| Crystal | Symmetry | System | Method | Result |
|---|---|---|---|---|
| BaZnSn2 | Cmcm | (001) surface, 4.7 Å film | r2SCAN meta-GGA | density of states N(E) averaged over approximately E_F ± 0.2 eV 0.401 states/eV per atom |
| zirconium palladium silicide ZrPdSi | Pnma | Bi atom occupying a Zr lattice site, 12.5% Bi | HSE06 hybrid DFT | theoretical energy gap between occupied and unoccupied states 0.000 eV |